Sc$_2$TiO in No. 194 (biaxially strained by -1% in the (0001) plane) was studied in DFT-r2SCAN, where its lattice strain Δd/d$_0$ of the (0001) planes equals 0.398 %.

In$_3$VO$_7$ in No. 160 (biaxially strained by -1% in the (0001) plane) was studied in DFT-HSE06, where its lattice strain Δd/d$_0$ of the (0001) planes equals 1.095 %.

Within DFT-r2SCAN, Ga$_5$N$_3$P$_2$ in No. 160 (biaxially strained by +3% in the (0001) plane) is found to have a lattice strain Δd/d$_0$ of the (0001) planes of -1.324 %.

Within DFT-r2SCAN, BiHfMg$_2$O$_6$ in R3 (-2.4% biaxial strain in the (0001) plane) is found to have a lattice strain Δd/d$_0$ of the (0001) planes of 2.040 %.